DFT results

Calculations on LiBa$_{2}$AgSb$_{2}$ in P-6m2, hexagonal with r²SCAN yield a crystallographic density D$_{x}$ of 5.492 g/cm^3, an average nearest-neighbor distance of 3.095 Å, a lattice parameter a of 4.884 Å, a c of 9.264 Å and an average nearest-neighbor distance at the 3-coordinate Sb site of 2.820 Å.
Calculations on InGaAs2 in Cm with r²SCAN yield a crystallographic density D$_{x}$ of 5.435 g/cm^3, an average nearest-neighbor distance of 2.506 Å, a lattice parameter a of 15.42 Å, a lattice parameter b of 4.149 Å, a c of 7.204 Å and a lattice parameter β (conventional cell) of 117.5 °.